{"compound": "Al₃Nb", "space_group": "I4/mmm, no. 139", "system": "anti-site disordering, D022 structure, long-range order parameter 0.00, where 1 is ordered and 0 random", "method": "DFT-PBEsol", "remark": "a cell changed shape, which a film might not allow", "d_min(Nb–Nb) [Å]": 2.71, "shortest Nb–Al distance [Å]": 2.66, "d_min(Al–Al) [Å]": 2.66}
{"compound": "ion-pair production in the gas phase (e + SiH₂I₂ → SiHI₂⁺ + H⁻ + e)", "method": "CCSD(T)//ωB97X-D3(BJ)", "remark": "not checked against measurements", "thermodynamic threshold energy at 0 K [eV]": 10.31}
{"compound": "AuAl₂", "space_group": "Fm3̄m, no. 225", "system": "off-center N on the Au site", "method": "DFT-r2SCAN", "remark": "not checked against measurements", "E_f − E_f,min for N sites, Au-rich limit bounded by zero native defect formation energy [eV]": 0.73, "E_f − E_f,min for N sites, Al-rich limit bounded by zero native defect formation energy [eV]": 0.00, "defect formation energy relative to the lowest-energy N site, with chemical potentials halfway between their extremes [eV]": 0.00}
{"compound": "single gas-phase pair of neutral He and Co atoms", "system": "lowest electronic state found, classical scattering by the repulsive part of the potential, by centre-of-mass energy", "method": "scalar-relativistic r2SCAN", "remark": "not checked against measurements", "momentum-transfer cross section at 100 eV [Å²]": 1.12, "momentum-transfer cross section at 300 eV [Å²]": 0.550, "momentum-transfer cross section at 1000 eV [Å²]": 0.221, "momentum-transfer cross section at 3000 eV [Å²]": 0.0777}
{"compound": "RuSi", "space_group": "Pm-3m", "system": "randomly placed Ru atoms on Si sites, 2.8 per 100 lattice sites, or 6% of the Si sites, atoms at rest, averaged over directions", "method": "PBEsol + Kubo-Greenwood", "remark": "not checked against measurements; over 15% unsure, as the sampled cells differ", "electrical resistivity in the T → 0 limit [uOhm cm]": 82.9, "residual electrical resistivity normalized by defect concentration [μΩ cm per % of sites]": 29}
{"compound": "the gas-phase dissociative ionization e⁻ + PdCl2(PMe3) → PdCl(PMe3)⁺ + Cl + 2 e⁻", "method": "ωB97M-V//ωB97X-D3(BJ)", "remark": "not checked against measurements", "thermodynamic threshold energy at 0 K [eV]": 10.43}
{"compound": "MoC", "space_group": "P6̄m2, no. 187", "system": "one H atom captured by the C monovacancy", "method": "RPBE on rescaled r2SCAN geometries", "remark": "not checked against measurements", "common logarithm of the vacancy content per matrix atom that puts half of the H in H–vacancy complexes at 100 °C": -9.7, "common logarithm of the vacancy content per matrix atom that puts half of the H in H–vacancy complexes at 400 °C": -5.6, "common logarithm of the vacancy content per matrix atom that puts half of the H in H–vacancy complexes at 800 °C": -3.8}
{"compound": "CO-covered N/Ti-terminated TiN(100)", "system": "1.07 nm² cell", "method": "rev-vdW-DF2", "remark": "the surface itself rearranges; a forced packing, past saturation", "Φ at 14.9 adsorbates per nm² [eV]": 5.78, "q_Bader per adsorbate (average, 14.9 nm⁻²) [e]": -0.19}
{"compound": "bond scission of adsorbed CH₃CH(CH₃)CHC(CH₃)CH₃ that gives CH₃C(CH₃)CHC(CH₃)CH₃* and H* on ruthenium (101̄1)", "method": "harmonic transition-state theory on rev-vdW-DF2", "remark": "this method missed its lab check on barriers", "log10 of the rate constant of the forward reaction in s⁻¹ at 200 °C": 11.7, "log10 of the rate constant of the forward reaction in s⁻¹ at 300 °C": 11.9, "log10 of the rate constant of the forward reaction in s⁻¹ at 400 °C": 12.1, "log10 of the reverse reaction rate per site in s⁻¹ at unit coverages and 300 °C": 6.7, "base-10 logarithm of the reactive sticking coefficient at 300 °C": 0.0}
{"compound": "4H-SiC", "space_group": "P6₃mc, no. 186", "system": "Mn-for-Si substitution, 4H polytype, charge 0, spin 3/2, on the hexagonal site of Si, about C3v symmetry, nucleus: C with 3 Si at 1.87 to 1.89 Å and 1 Mn at 1.97 Å, 1.97 Å from the atom with the most spin, mean of 3 alike", "method": "PBEsol on HSE06 geometries", "remark": "may be spin-contaminated", "isotropic ¹³C hyperfine coupling constant [MHz]": -11.5, "¹³C anisotropic hyperfine parameter b (A∥ = a + 2b) [MHz]": -1.70, "Voronoi spin population of the atom [electrons]": -0.038}
{"compound": "one absorbed water molecule (undissociated or split into a hydroxyl pair) in amorphous InGaZnO₄ prepared at a cooling rate of 270 K/ps", "system": "at a site beside a void where it rests at charge 0 as two hydroxyls, with O bonded to Ga at 1.91 Å, In at 2.22 Å, Zn at 2.35 Å, and O bonded to Zn at 2.00 Å, Zn at 2.06 Å, In at 2.25 Å", "method": "DFT-HSE06", "remark": "a learned potential made the glass; not checked against measurements, and a related check on crystals missed; one site in one model; includes a lasting rearrangement of the glass", "reaction energy for dissociation of the molecule into two hydroxyls [eV]": -1.05}
{"compound": "2×1-reconstructed Si(001), otherwise Cl-terminated", "system": "reaction GeH3C4H9(g) → GeH2C4H9* + H* (dissociative adsorption) at the two atoms of one dimer (bare Si and bare Si), 2.36 nm² cell", "method": "r2SCAN+rVV10", "remark": "not checked against measurements", "E_ads of the unreacted molecule (negative = bound) [eV]": -1.07, "reaction energy from separated reactants to product [eV]": -2.43, "energy change from the separated reactants to the product, at the best site located [eV]": -2.83}
{"compound": "adsorbed Pt cluster of size n = 4 on Ag(111)", "system": "unreacted with the surface", "method": "r2SCAN+rVV10", "remark": "this method missed its lab check; rests on an intact structure that is metastable against reacting with the surface", "energy of the heaped or upright form less the flat-lying form [eV]": 1.00}
{"compound": "Cl adatom on OH/H-terminated AlN(101̄0) (one OH per top Al, one H per top N)", "system": "coverage 1.08 per nm²", "method": "rev-vdW-DF2//r2SCAN+rVV10", "remark": "not checked against measurements; the surface is metastable, as it has a lower form", "adsorbate binding energy E_b (more negative = stronger binding) [eV]": -0.90, "ΔE_ads relative to ½ Cl₂(g) [eV]": 0.52}
{"compound": "subsurface interstitial H under the Si-terminated C54-TiSi2(111) surface", "system": "axes a < b < c, 1.5 H atoms/nm², most stable site 2.15 to 4.3 Å deep", "method": "rev-vdW-DF2", "remark": "the clean surface is partly reconstructed", "height h of H above the top atoms of the bare surface [Å]": -3.60, "H–Si NN distance [Å]": 1.79, "H–Ti NN distance [Å]": 1.87, "H Bader charge [e]": -0.59}
{"compound": "zinc blende Al0.75Sc0.25N with In on 2.08% of the cation sites", "system": "stress-free, one quasi-random Al35Sc12InN48 cell", "method": "r2SCAN+rVV10", "average Bader charge of Al [e]": 2.48, "average Bader charge of Sc [e]": 1.86, "average Bader charge of In [e]": 1.46, "average Bader charge of N [e]": -2.31}